First-principles data

## AlCdN3Si in P2_1
MS-B86bl results
cell volume per atom: 11.5 Å^3/atom